First-principles data

* PtSnS4 (C2/m, monoclinic): r2SCAN+rVV10 exfoliation energy 20.2 meV/Å², exfoliation energy 75 meV/atom, layer ionisation energy 6.40 eV
* wurtzite AlN (P63mc), Ca on Al's site next to Si on Al's site: hybrid DFT (HSE06) binding energy (positive if they attract) (Ca_Al(+1) + Si_Al(+1) → Ca_Al–Si_Al(+2)) -0.08 eV, binding energy (positive if they attract) (Ca_Al(0) + Si_Al(+1) → Ca_Al–Si_Al(+1)) 0.35 eV, binding energy (positive if they attract) (Ca_Al(-1) + Si_Al(+1) → Ca_Al–Si_Al(0)) 0.69 eV
* SrZrF6(111) slab (Cmme, orthorhombic), F (out of SrF) termination above F, F, Sr (out of SrF) and ZrF, from the bulk band edges: hybrid DFT (HSE06) ionization energy 10.72 eV
* Al2MoO6 (P42/mnm, tetragonal), fluorine on the oxygen site (F_O), 4f position, fractional coordinates 0.3, 0.3, 0: r2SCAN with HSE06 band edges (remark: further charges may be stable; Its formation energy is below zero at every Fermi level, so either the crystal takes up this defect in bulk, or a competing phase that would limit it isn't listed) zero phonon line (hole capture at charge 0) 1.65 eV, relaxation energy (hole capture at charge 0) 0.77 eV, mean phonon energy (hole capture at charge 0) 84 meV, lower bound on the Huang Rhys factor (hole capture at charge 0) 9.2, classical barrier to nonradiative capture (hole capture at charge 0) 0.25 eV, emission peak if radiative (hole capture at charge 0) 0.88 eV
* Sm2CoScO6 (P21/c, monoclinic), nitrogen on the oxygen site (N_O), 4e (0.14, 0.21, 0.45): r2SCAN with HSE06 band edges (remark: 4f levels left out) transition level above valence band (+1/0) 1.77 eV, transition level below conduction band (+1/0) 2.53 eV, transition level above valence band (0/-1) 2.31 eV, transition level below conduction band (0/-1) 1.99 eV
* 3C-SiC (F-43m), interstitial Pt: DD-RSH-CAM (remark: further charges may be stable) zero phonon line (hole capture at charge 0) 1.36 eV, relaxation energy (hole capture at charge 0) 0.32 eV, mean phonon energy (hole capture at charge 0) 71 meV, lower bound on the Huang Rhys factor (hole capture at charge 0) 4.5, classical barrier to nonradiative capture (hole capture at charge 0) 0.85 eV, emission peak if radiative (hole capture at charge 0) 1.04 eV
* TbH3(10-10) slab (P-3c1, trigonal), H termination above TbH2: DFT (r2SCAN) surface energy 1.14 J/m²
* alpha-Bi2O2(SeO3) (Aem2, orthorhombic), lithium interstitial (Li_i): r2SCAN+rVV10 with HSE06 band edges (remark: further charges may be stable) transition level above valence band (+1/0) 3.18 eV, transition level below conduction band (+1/0) 0.88 eV